{"formula": "reaction Ru(C6H6)(chd)* + O* → Ru(chd)* + cyclo[CH(O)CHCHCHCHCH]* on Ru(10-15)", "case": "chd: 1,3-cyclohexadiene", "xc": "r2SCAN+rVV10//rev-vdW-DF2", "remark": "this method puts whole depositions too far uphill", "reaction energy (each species adsorbed separately) [eV]": -0.59}